Calculated properties

## In-Ga-O in the amorphous phase (In:Ga at. ratio 1:5), O atom (neighbours Ga at 1.95 Å (which has 4 O), Ga at 1.98 Å (5 O), Ga at 2.01 Å (5 O), Ga at 2.27 Å (5 O); 3.87 Å from the defect) at an O vacancy (charge +2; the missing O was bonded to 1 In and 2 Ga; nearest metals Ga at 2.4 Å, Ga at 2.6 Å, In at 2.6 Å, In at 3.0 Å and Ga at 3.1 Å)
r²SCAN results
remark: such values missed their lab check; a learned potential made the glass; includes a lasting rearrangement of the glass
nuclear quadrupole coupling constant C_Q of ¹⁷O: 3.62 MHz
EFG asymmetry parameter η: 0.43

## In-Ga-Zn oxide (amorphous, 2:3:1 metal atomic ratio), O atom (bonded to 1 In and 2 Ga at 1.85 to 2.11 Å), undefected host, quenched structure no. 5
r2SCAN with semicore states results
remark: such values missed their lab check; a learned potential made the glass
nuclear quadrupole coupling constant C_Q of ¹⁷O: -2.81 MHz

## In-Ga-Zn oxide (amorphous, 2:1:2 metal atomic ratio), O atom (bonded to 3 In and 1 Zn; 3.45 Å from the defect) at an O vacancy (charge 0; the missing O was bonded to 2 In and 2 Ga; nearest metals In at 1.9 Å, Ga at 2.1 Å, Ga at 2.2 Å, In at 2.4 Å and Zn at 2.9 Å)
LAK on r2SCAN geometries results
remark: such values missed their lab check; a learned potential made the glass; it may ionize in a larger cell
nuclear quadrupole coupling constant C_Q of ¹⁷O: 4.14 MHz

## amorphous In-Ga-Zn oxide (In:Ga:Zn = 10:1:1), O atom (bonded to 4 In at 2.03 to 2.48 Å), defect-free, quenched sample 6
r2SCAN with semicore states results
remark: such values missed their lab check; a learned potential made the glass
nuclear quadrupole coupling constant C_Q of ¹⁷O: 2.17 MHz

## Ga-Zn-O in the amorphous phase (Ga:Zn at. ratio 2:1), O atom (bonded to 2 Ga and 1 Zn at 1.87 to 1.96 Å), undefected host, quenched structure no. 6
LAK on r2SCAN geometries results
remark: such values missed their lab check; a learned potential made the glass
nuclear quadrupole coupling constant C_Q of ¹⁷O: 4.87 MHz

## In-Ga-Zn oxide (amorphous, 1:4:1 metal atomic ratio), O atom (bonded to 2 Ga and 1 Zn; 3.82 Å from the defect) at an O vacancy (charge +2; the missing O was bonded to 1 In, 1 Ga and 1 Zn; nearest metals Ga at 2.4 Å, Zn at 2.6 Å, In at 2.6 Å, Ga at 2.8 Å and Ga at 2.9 Å)
HSE06 on r2SCAN geometries results
remark: such values missed their lab check; a learned potential made the glass
nuclear quadrupole coupling constant C_Q of ¹⁷O: 5.80 MHz

## In-Ga-Zn oxide (amorphous, 1:2:1 metal atomic ratio), O atom (bonded to 1 In and 2 Ga; 3.17 Å from the defect) at interstitial H (charge -1; as a hydroxyl; nearest metals Zn at 2.2 Å, Ga at 2.2 Å, In at 2.7 Å, Zn at 2.8 Å and Ga at 3.1 Å)
LAK on r2SCAN geometries results
remark: such values missed their lab check; a learned potential made the glass; metals trap two of the electrons, and in HSE06 such forms are almost never as stable as charge +1
nuclear quadrupole coupling constant C_Q of ¹⁷O: 5.62 MHz

## In-Ga-O in the amorphous phase (In:Ga at. ratio 1:1), O atom (bonded to 1 In and 2 Ga; 3.04 Å from the defect) at an O vacancy (charge 0; the missing O was bonded to 2 In and 2 Ga; nearest metals In at 2.0 Å, Ga at 2.0 Å, Ga at 2.4 Å, In at 2.9 Å and In at 3.4 Å)
r²SCAN results
remark: such values missed their lab check; a learned potential made the glass
nuclear quadrupole coupling constant C_Q of ¹⁷O: 4.99 MHz
EFG asymmetry parameter η: 0.24

## low-density non-crystalline InGaZnO₄ (mass density 5.53 g/cm³), O atom (bonded to 2 In, 1 Ga and 1 Zn; 3.79 Å from the defect) at interstitial H (charge +1; as a hydroxyl; nearest metals In at 2.5 Å, In at 2.6 Å, Ga at 2.9 Å, In at 3.2 Å and In at 3.5 Å)
HSE06 on r2SCAN geometries results
remark: such values missed their lab check; a learned potential made the glass
nuclear quadrupole coupling constant C_Q of ¹⁷O: 2.04 MHz

## In-Ga-O in the amorphous phase (In:Ga at. ratio 3:1), O atom (bonded to 2 In and 1 Ga; 2.73 Å from the defect) at an O vacancy (charge +2; the missing O was bonded to 3 In; nearest metals In at 2.5 Å, In at 2.6 Å, In at 2.9 Å, Ga at 3.1 Å and In at 3.2 Å)
r²SCAN results
remark: such values missed their lab check; a learned potential made the glass; includes a lasting rearrangement of the glass
nuclear quadrupole coupling constant C_Q of ¹⁷O: 5.94 MHz
EFG asymmetry parameter η: 0.06

## In-Zn-O in the amorphous phase (In:Zn at. ratio 2:1), O atom (bonded to 4 In at 2.08 to 2.28 Å), undefected host, quenched structure no. 3
LAK on r2SCAN geometries results
remark: such values missed their lab check; a learned potential made the glass
nuclear quadrupole coupling constant C_Q of ¹⁷O: -1.50 MHz

## amorphous In-Zn oxide (In:Zn = 1:2), O atom (bonded to 1 In and 3 Zn; 2.88 Å from the defect) at interstitial H (charge +1; as a hydroxyl; nearest metals Zn at 2.3 Å, Zn at 2.5 Å, In at 2.7 Å, In at 2.7 Å and In at 2.7 Å)
HSE06 on r2SCAN geometries results
remark: such values missed their lab check; a learned potential made the glass
nuclear quadrupole coupling constant C_Q of ¹⁷O: 2.54 MHz

## In-Ga-Zn oxide (amorphous, 1:1:2 metal atomic ratio), O atom (bonded to 1 In and 2 Zn; 3.44 Å from the defect) at interstitial H (charge -1; as a hydroxyl; nearest metals Ga at 2.3 Å, Ga at 2.4 Å, In at 2.8 Å, In at 2.8 Å and Zn at 2.9 Å)
r²SCAN results
remark: such values missed their lab check; a learned potential made the glass; it may ionize in a larger cell; metals trap two of the electrons, and in HSE06 such forms are almost never as stable as charge +1; includes a lasting rearrangement of the glass
nuclear quadrupole coupling constant C_Q of ¹⁷O: 4.33 MHz
EFG asymmetry parameter η: 0.34

## amorphous Ga2O3, O atom (bonded to 4 Ga; 3.60 Å from the defect) at interstitial H (charge -1; as a hydroxyl; nearest metals Ga at 2.4 Å, Ga at 2.5 Å, Ga at 2.7 Å, Ga at 3.3 Å and Ga at 3.3 Å)
HSE06 on r2SCAN geometries results
remark: such values missed their lab check; a learned potential made the glass; metals trap two of the electrons; includes a lasting rearrangement of the glass
nuclear quadrupole coupling constant C_Q of ¹⁷O: 3.38 MHz

## In-Ga-Zn oxide (amorphous, 5:1:6 metal atomic ratio), O atom (bonded to 1 In and 3 Zn; 2.68 Å from the defect) at interstitial H (charge +1; as a hydroxyl; nearest metals In at 2.6 Å, In at 2.6 Å, Zn at 2.7 Å, Zn at 2.7 Å and In at 3.0 Å)
HSE06 on r2SCAN geometries results
remark: such values missed their lab check; a learned potential made the glass
nuclear quadrupole coupling constant C_Q of ¹⁷O: -2.31 MHz

## In-Ga-Zn oxide (amorphous, 4:1:1 metal atomic ratio), O atom (bonded to 4 In; 3.61 Å from the defect) at an O vacancy holding one H (charge +1; as H on metal; the missing O was bonded to 3 In; nearest metals In at 2.1 Å, In at 2.3 Å, In at 2.5 Å, In at 3.1 Å and In at 3.2 Å)
LAK on r2SCAN geometries results
remark: such values missed their lab check; a learned potential made the glass
nuclear quadrupole coupling constant C_Q of ¹⁷O: -2.06 MHz